First-principles data

| compound | symmetry | theory | remark | result | measured |
|---|---|---|---|---|---|
| InAgAu4 | #12 | r2SCAN+SOC | - | formation energy per atom -0.11 eV/atom | - |
| B1 rubidium chloride | - | GGA-PBEsol | - | longitudinal acoustic velocity (polycrystalline average) 3.108 km s⁻¹; polycrystalline shear wave velocity 1.710 km s⁻¹; θD from the mean sound velocity 173.4 K | longitudinal speed of sound = 3.056 km/s (rock salt, 295 K, Hill average from single-crystal stiffnesses, ultrasonic pulse), transverse speed of sound = 1.62 km/s (B1, polycrystal), Debye temperature = 168 K (NaCl type, calorimetric) |
| AgYTe2 | #19 | DD-r2SCANH | - | theoretical band-gap energy 1.46 eV | - |
| PdAuZrMg | #216 | WC | - | lowest Γ-point phonon frequency excluding acoustic modes (imaginary reported as negative) 83.59 cm^-1 | - |
| CdAg2GeS2Se2 | #42 | r2SCANh | - | mean atomic volume 24.6 A^3/atom | - |
| AlGaS3 | #9 | r2SCAN+D3(BJ)-ATM | without LO-TO splitting | highest Γ-point phonon frequency 506 cm^-1 | - |
| CuNiBaSi | #186 | HSE | - | theoretical band-gap energy 0.00 eV | - |
| Fe2Pt5Co | #139 | GGA-PBEsol | - | single-crystal elastic constant C13 190.7 GPa; single-crystal elastic constant C33 351.5 GPa; single-crystal elastic constant C44 134.1 GPa; largest on-site spin moment 3.122 μ_B; Hill-averaged Poisson ratio 0.305; longitudinal acoustic velocity (polycrystalline average) 4.808 km s⁻¹ | - |